Computed values

Calculations on the (100) surface of Sr2SnSb2 in P4/mbm (16.4 Å film) with MS-B86bl (remark: doubtful) yield an electron work function of 2.87 eV.
Calculations on a (110)-oriented Pt3Ni7 surface in Pmm2, No. 25 (8.4 Å slab) with LDA yield an electron work function of 5.41 eV.
With PBEsol, we obtain for the (10-10) surface of Ru2Ir in P-3m1 (7.0 Å film) an electron work function of 5.15 eV.
With HSE06, we obtain for a (010)-oriented CrIr5 surface in Cmmm, No. 65 (5.7 Å slab) an electron work function of 5.31 eV.
Calculations on a (110)-oriented TaV5W4 surface in P4/mmm, No. 123 (8.7 Å slab) with r²SCAN yield an electron work function of 4.83 eV.
With r²SCAN, we obtain for the (100) surface of TiPd2Sn in I4/mmm (8.5 Å film) an electron work function of 4.49 eV.
With HSE12, we obtain for a (100)-oriented MgPt5Pd2 surface in I4/mmm, No. 139 (5.8 Å slab) an electron work function of 5.14 eV.
Calculations on the (010) surface of Ca6Pt5Ag in Cmmm (22.0 Å film) with HISS yield an electron work function of 2.88 eV.